* Na10Ba2O7 (P-3m1): the Bethe-Salpeter equation (on r2SCAN's bands) lowest singlet exciton binding energy from the Bethe–Salpeter equation 0.770 eV, energy offset ΔE of the lowest optically bright exciton from the lowest singlet state 0.000 meV, energy of the first non-dark singlet exciton relative to the lowest singlet 0.000 meV, total oscillator strength f_tot of the first bright exciton 0.80 per nm³, oscillator strength of the first bright exciton along its strongest polarization direction 1.2 per nm³, ΔEST 103.3 meV
* Li2CaO2 (P-3m1, trigonal), gap: G0W0: the Bethe-Salpeter equation (on r2SCAN's bands) lowest singlet exciton binding energy from the Bethe–Salpeter equation 1.190 eV, energy offset ΔE of the lowest optically bright exciton from the lowest singlet state 21 meV, total oscillator strength f_tot of the first bright exciton 7.07 per nm³, oscillator strength of the first bright exciton along its strongest polarization direction 10.6 per nm³, ΔEST 102.9 meV
* cesium trifluorostannate (R3m, rhombohedral): the Bethe-Salpeter equation (on r2SCAN's bands) lowest singlet exciton binding energy from the Bethe–Salpeter equation 0.703 eV, energy offset ΔE of the lowest optically bright exciton from the lowest singlet state 0.000 meV, total oscillator strength f_tot of the first bright exciton 3.40 per nm³, ΔEST 722.0 meV
* potassium metatitanate (Cmcm, orthorhombic), gap: G0W0: the Bethe-Salpeter equation (on r2SCAN's bands) lowest singlet exciton binding energy from the Bethe–Salpeter equation 1.643 eV, energy offset ΔE of the lowest optically bright exciton from the lowest singlet state 15 meV, energy of the first non-dark singlet exciton relative to the lowest singlet 15 meV, total oscillator strength f_tot of the first bright exciton 0.59 per nm³, oscillator strength of the first bright exciton along its strongest polarization direction 1.8 per nm³, ΔEST 63.2 meV
* Na3SF (Pm-3m, cubic): the Bethe-Salpeter equation (on r2SCAN's bands) lowest singlet exciton binding energy from the Bethe–Salpeter equation 0.539 eV, energy offset ΔE of the lowest optically bright exciton from the lowest singlet state 0.000 meV, total oscillator strength f_tot of the first bright exciton 5.26 per nm³, ΔEST 128.5 meV
* SrCaNH (F-43m, cubic), gap: G0W0: the Bethe-Salpeter equation (on r2SCAN's bands) lowest singlet exciton binding energy from the Bethe–Salpeter equation 0.493 eV, splitting between the lowest singlet exciton and the first bright exciton 133 meV, energy of the first non-dark singlet exciton relative to the lowest singlet 133 meV, total oscillator strength f_tot of the first bright exciton 0.16 per nm³, oscillator strength of the first bright exciton along its strongest polarization direction 0.2 per nm³, ΔEST 25.5 meV
* Sr3BiBr3 (Pm-3m, cubic), gap: HSE06: the Bethe-Salpeter equation (on r2SCAN's bands) lowest singlet exciton binding energy from the Bethe–Salpeter equation 0.225 eV, energy offset ΔE of the lowest optically bright exciton from the lowest singlet state 9 meV, total oscillator strength f_tot of the first bright exciton 0.69 per nm³, oscillator strength of the first bright exciton along its strongest polarization direction 0.7 per nm³
* PdBrCl (P3m1, trigonal): the Bethe-Salpeter equation (on r2SCAN's bands) lowest singlet exciton binding energy from the Bethe–Salpeter equation 0.546 eV, ΔEST 301.4 meV
* Cs2Mg(TeO3)2 (R-3m, rhombohedral): the Bethe-Salpeter equation (on r2SCAN's bands) lowest singlet exciton binding energy from the Bethe–Salpeter equation 1.377 eV, energy offset ΔE of the lowest optically bright exciton from the lowest singlet state 0.000 meV, total oscillator strength f_tot of the first bright exciton 2.04 per nm³, ΔEST 706.9 meV
* Mg2Zn2Ta2O9 (P3c1), gap: G0W0: the Bethe-Salpeter equation (on r2SCAN's bands) lowest singlet exciton binding energy from the Bethe–Salpeter equation 0.587 eV, energy offset ΔE of the lowest optically bright exciton from the lowest singlet state 0.000 meV, energy of the first non-dark singlet exciton relative to the lowest singlet 0.000 meV, total oscillator strength f_tot of the first bright exciton 0.15 per nm³, oscillator strength of the first bright exciton along its strongest polarization direction 0.2 per nm³, ΔEST 157.9 meV
* indium oxide bromide (Pmmn, orthorhombic): the Bethe-Salpeter equation (on r2SCAN's bands) lowest singlet exciton binding energy from the Bethe–Salpeter equation 0.307 eV, energy of the first non-dark singlet exciton relative to the lowest singlet 0.000 meV
* YSiB3O8 (P2_1/c, monoclinic), gap: HSE06: the Bethe-Salpeter equation (on r2SCAN's bands) lowest singlet exciton binding energy from the Bethe–Salpeter equation 1.477 eV, energy of the first non-dark singlet exciton relative to the lowest singlet 0.000 meV, ΔEST 37.6 meV
* Li3Ge4Cl11 (P-1, triclinic): the Bethe-Salpeter equation (on r2SCAN's bands) lowest singlet exciton binding energy from the Bethe–Salpeter equation 0.799 eV, energy offset ΔE of the lowest optically bright exciton from the lowest singlet state 0.000 meV, energy of the first non-dark singlet exciton relative to the lowest singlet 0.000 meV, total oscillator strength f_tot of the first bright exciton 6.22 per nm³, oscillator strength of the first bright exciton along its strongest polarization direction 18.7 per nm³, ΔEST 400.6 meV
* KAs4O6Br (P6/mmm, hexagonal): the Bethe-Salpeter equation (on r2SCAN's bands) lowest singlet exciton binding energy from the Bethe–Salpeter equation 0.631 eV, energy offset ΔE of the lowest optically bright exciton from the lowest singlet state 0.000 meV, total oscillator strength f_tot of the first bright exciton 6.19 per nm³, oscillator strength of the first bright exciton along its strongest polarization direction 9.3 per nm³, ΔEST 470.9 meV
* ThNBr (P4/nmm): the Bethe-Salpeter equation (on r2SCAN's bands) lowest singlet exciton binding energy from the Bethe–Salpeter equation 0.258 eV, ΔEST 18.6 meV
* ordered Ga0.5Al0.5BO3 (R-3, rhombohedral), gap: G0W0: the Bethe-Salpeter equation (on r2SCAN's bands) lowest singlet exciton binding energy from the Bethe–Salpeter equation 0.749 eV, energy offset ΔE of the lowest optically bright exciton from the lowest singlet state 0.000 meV, energy of the first non-dark singlet exciton relative to the lowest singlet 0.000 meV, total oscillator strength f_tot of the first bright exciton 1.61 per nm³, oscillator strength of the first bright exciton along its strongest polarization direction 2.4 per nm³, ΔEST 177.7 meV
* vacancy-ordered double perovskite Cs2TeCl6 (Fm-3m): the Bethe-Salpeter equation (on r2SCAN's bands) lowest singlet exciton binding energy from the Bethe–Salpeter equation 0.845 eV, energy offset ΔE of the lowest optically bright exciton from the lowest singlet state 0.000 meV, total oscillator strength f_tot of the first bright exciton 1.40 per nm³, ΔEST 1052.9 meV
* InGe2Cl6F (P-6m2): the Bethe-Salpeter equation (on r2SCAN's bands) lowest singlet exciton binding energy from the Bethe–Salpeter equation 0.588 eV, energy offset ΔE of the lowest optically bright exciton from the lowest singlet state 162 meV, total oscillator strength f_tot of the first bright exciton 0.27 per nm³, oscillator strength of the first bright exciton along its strongest polarization direction 0.4 per nm³, ΔEST 260.1 meV
* zinc gallium oxide spinel, gap: G0W0: the Bethe-Salpeter equation (on r2SCAN's bands) lowest singlet exciton binding energy from the Bethe–Salpeter equation 0.249 eV, energy offset ΔE of the lowest optically bright exciton from the lowest singlet state 0.000 meV, energy of the first non-dark singlet exciton relative to the lowest singlet 0.000 meV
* SnBrF3 (I4mm, tetragonal): the Bethe-Salpeter equation (on r2SCAN's bands) lowest singlet exciton binding energy from the Bethe–Salpeter equation 1.581 eV, energy offset ΔE of the lowest optically bright exciton from the lowest singlet state 0.000 meV, total oscillator strength f_tot of the first bright exciton 0.17 per nm³, oscillator strength of the first bright exciton along its strongest polarization direction 0.3 per nm³, ΔEST 400.2 meV
* RbAgO2 (Cmcm, orthorhombic): the Bethe-Salpeter equation (on r2SCAN's bands) lowest singlet exciton binding energy from the Bethe–Salpeter equation 1.901 eV, energy of the first non-dark singlet exciton relative to the lowest singlet 710 meV, ΔEST 431.8 meV
* K2Ti2Sn2O7 (P-3m1): the Bethe-Salpeter equation (on r2SCAN's bands) lowest singlet exciton binding energy from the Bethe–Salpeter equation 0.492 eV, energy offset ΔE of the lowest optically bright exciton from the lowest singlet state 0.000 meV, energy of the first non-dark singlet exciton relative to the lowest singlet 0.000 meV, total oscillator strength f_tot of the first bright exciton 2.40 per nm³, oscillator strength of the first bright exciton along its strongest polarization direction 3.6 per nm³, ΔEST 192.9 meV
* GeBrF (P212121), gap: HSE06: the Bethe-Salpeter equation (on r2SCAN's bands) lowest singlet exciton binding energy from the Bethe–Salpeter equation 0.498 eV, energy offset ΔE of the lowest optically bright exciton from the lowest singlet state 0.000 meV, energy of the first non-dark singlet exciton relative to the lowest singlet 0.000 meV, total oscillator strength f_tot of the first bright exciton 0.67 per nm³, oscillator strength of the first bright exciton along its strongest polarization direction 2.0 per nm³, ΔEST 690.0 meV
* strontium metavanadate (C2/m, monoclinic), gap: HSE06: the Bethe-Salpeter equation (on r2SCAN's bands) lowest singlet exciton binding energy from the Bethe–Salpeter equation 2.187 eV, energy offset ΔE of the lowest optically bright exciton from the lowest singlet state 411 meV, total oscillator strength f_tot of the first bright exciton 0.13 per nm³, oscillator strength of the first bright exciton along its strongest polarization direction 0.4 per nm³, ΔEST 170.2 meV
* brannerite CeTi2O6: the Bethe-Salpeter equation (on r2SCAN's bands) lowest singlet exciton binding energy from the Bethe–Salpeter equation 0.687 eV, energy offset ΔE of the lowest optically bright exciton from the lowest singlet state 261 meV, total oscillator strength f_tot of the first bright exciton 0.50 per nm³, oscillator strength of the first bright exciton along its strongest polarization direction 1.5 per nm³, ΔEST 136.7 meV
* GaAlF4 (P4/mmm): the Bethe-Salpeter equation (on r2SCAN's bands) lowest singlet exciton binding energy from the Bethe–Salpeter equation 1.148 eV, energy offset ΔE of the lowest optically bright exciton from the lowest singlet state 0.000 meV, total oscillator strength f_tot of the first bright exciton 7.82 per nm³, oscillator strength of the first bright exciton along its strongest polarization direction 11.7 per nm³, ΔEST 1095.2 meV
* S3BrCl (Pc, monoclinic): the Bethe-Salpeter equation (on r2SCAN's bands) lowest singlet exciton binding energy from the Bethe–Salpeter equation 0.518 eV, energy offset ΔE of the lowest optically bright exciton from the lowest singlet state 363 meV, ΔEST 582.7 meV
* Sn4O(PO4)2 (P2_1, monoclinic), gap: G0W0: the Bethe-Salpeter equation (on r2SCAN's bands) lowest singlet exciton binding energy from the Bethe–Salpeter equation 0.420 eV, energy of the first non-dark singlet exciton relative to the lowest singlet 0.000 meV, ΔEST 494.9 meV
* ordered Rb0.5K0.5H (R-3m, rhombohedral): the Bethe-Salpeter equation (on r2SCAN's bands) lowest singlet exciton binding energy from the Bethe–Salpeter equation 0.940 eV, energy offset ΔE of the lowest optically bright exciton from the lowest singlet state 0.000 meV, energy of the first non-dark singlet exciton relative to the lowest singlet 0.000 meV, ΔEST 382.6 meV
* CsNb3O8 (Cmcm, orthorhombic): the Bethe-Salpeter equation (on r2SCAN's bands) lowest singlet exciton binding energy from the Bethe–Salpeter equation 0.934 eV, energy offset ΔE of the lowest optically bright exciton from the lowest singlet state 328 meV, energy of the first non-dark singlet exciton relative to the lowest singlet 194 meV, total oscillator strength f_tot of the first bright exciton 1.33 per nm³, oscillator strength of the first bright exciton along its strongest polarization direction 4.0 per nm³, ΔEST 31.5 meV
* mercury(I) molybdate (P2/c, monoclinic): the Bethe-Salpeter equation (on r2SCAN's bands) lowest singlet exciton binding energy from the Bethe–Salpeter equation 0.309 eV, energy offset ΔE of the lowest optically bright exciton from the lowest singlet state 0.000 meV, energy of the first non-dark singlet exciton relative to the lowest singlet 0.000 meV
* 1T-Sc2CCl2 (P-3m1, trigonal): the Bethe-Salpeter equation (on r2SCAN's bands) lowest singlet exciton binding energy from the Bethe–Salpeter equation 0.314 eV, energy offset ΔE of the lowest optically bright exciton from the lowest singlet state 8 meV, total oscillator strength f_tot of the first bright exciton 3.02 per nm³, oscillator strength of the first bright exciton along its strongest polarization direction 4.5 per nm³, ΔEST 35.7 meV